Computed values

Crystal	Space group	Case	Functional	Remark	Result
YRhAu2	I4/mmm	(100) surface, 4.0 Å film	DFT-HSE06	doubtful: it includes the strain energy of another functional's geometry	surface energy γ 1.39 J m⁻²
HgAg2SiOTe3	Cm	-	DFT-PBEsol	doubtful: the gap is so narrow that the bands may be inverted	conduction-band effective mass 0.11 mₑ
Al5Ag	P3m1	-	rev-vdW-DF2	-	DOS near EF (about ±0.4 eV) 0.370 states/eV per atom
Rh4SrSi3	P4/mmm	neutral Si on the Rh site, 32-atom supercell, referenced to the pure elements	mBEEF	doubtful: it includes the strain energy of another functional's geometry	formation enthalpy 1.69 eV
InRuZr6(10-10) surface	R-3	7.0 Å thick	DFT-HSE06	-	DOS near EF (about ±0.2 eV) 0.861 states/eV per atom
Al2CuNi2Pt(110) surface	P4mm	6.2 Å thick	DFT-r2SCAN	-	⟨dNN⟩ 2.443 Å; film thickness t from the outermost nuclear positions 4.385 Å; minimum interatomic distance 2.343 Å
Pd6Pt2AsP	Cm	-	PET-MAD-S 1.6 (machine-learned potential)	-	incompressibility 161 GPa
ZnTi4	I4/mmm	Ta substituting for Ti (next to 12 Ti), 1 in every 20 substituted	r2SCAN+rVV10+SOC	-	DOS near EF (about ±0.4 eV) 1.134 states/eV per atom
KBa2TlI6	R3	-	DFT-HSE06	-	unit-cell parameter a 8.892 Å; lattice parameter c 23.30 Å
CuPd7Ag10	P-1	close pair	DFT-HSE06	doubtful: it includes the strain energy of another functional's geometry	energy of the pair relative to the two isolated defects 0.089 eV
GaCoZr2	P21/m	Nb substituting for Zr (16-fold site), 1 in every 16 substituted	DFT-r2SCAN	doubtful: it includes the strain energy of another functional's geometry	ΔE_sub 0.63 eV
Ca2AsH	P4/nmm	-	MACE-MPA-0 (machine-learned potential)	-	formation energy from the elements -0.97 eV/atom
NbTaBiAlO8	P2	-	DFT-r2SCAN	-	optical absorption threshold at 10 per micron 3.454 eV; reflectivity at 589 nm 17.97 %; refractive index at 589 nm 2.472; imaginary refractive index (589 nm) 0.000; refractive index at 193 nm 2.243; imaginary refractive index (193 nm) 1.301
SiTe2 (silicon ditelluride)	C2/c	Nb substituting for Si, 1 in every 12 substituted	vdW-DF2	-	M_tot per cell 0.978 Bohr magnetons; maximum local spin moment 0.584 Bohr magnetons
AlTi3B4	Pmmm	neutral B on the Al site, 32-atom simulation cell	r2SCAN+rVV10	-	DOS near EF (about ±0.4 eV) 0.387 states/eV per atom
NiPdP(100) surface	P4/nmm	14.3 Å thick	MACE-MPA-0 (machine-learned potential)	-	surface energy γ 0.91 J m⁻²
Y5Te(110) surface	P4/mmm	8.0 Å thick	DFT-HSE06	doubtful: it includes the strain energy of another functional's geometry	surface energy γ 0.86 J m⁻²
LiNbOsSn	F-43m	-	PET-MAD-S 1.6 (machine-learned potential)	-	min. optical phonon freq. at Γ (imag. as negative) 162.7 cm^-1
Nb9SeS8	Cc	intermediate pair configuration	DFT-HSE06	doubtful: it includes the strain energy of another functional's geometry	energy of the pair relative to the two isolated defects 0.032 eV
InTeS(010) surface	P21/c	10.4 Å thick	HSE12	-	theoretical energy gap 1.63 eV
Rh2TaMg(100) surface	I4/mmm	6.3 Å thick	rev-vdW-DF2	-	DOS near EF (about ±0.2 eV) 0.940 states/eV per atom
tetragonal CuSrO2	-	-	r2SCAN+SOC	-	DOS near EF (about ±0.4 eV) 0.183 states/eV per atom
AlGa5N6	Pm	neutral missing N atom (site 6 of 6), 24-atom supercell, referenced to the pure elements	PBEsol+D3(BJ)	doubtful: it includes the strain energy of another functional's geometry	formation enthalpy 4.00 eV
Co8ZrSc3	R3m	neutral missing Co atom (site 2 of 4), 36-atom simulation cell	DFT-r2SCAN	doubtful: the cells may be in different spin or electronic states, so their differences needn't come from the stated change	DOS near EF (about ±0.4 eV) 1.219 states/eV per atom